## TaOsSb (space group F-43m)
r2SCAN+SOC results
average electron effective mass: 0.32 m₀

## Sc8Se6Te3S3 (space group P2/m, No. 10)
r2SCAN+D3(BJ) results
remark: doubtful
average electron effective mass: 0.58 m₀